Simulation summary

Vac_Rh⁰ in tetragonal MgTaRh₂ (#139) (32-site supercell, all Δμ = 0 relative to the elemental phases) was studied in HSE06 hybrid DFT (remark: doubtful: it includes the strain energy of another functional's geometry), where its E_form equals 3.11 eV.
Vac_In⁰ in trigonal YInSe₃ (#156) (35-site supercell, all Δμ = 0 relative to the elemental phases) was studied in r2SCAN+D3(BJ) (remark: doubtful), where its E_form equals 4.36 eV.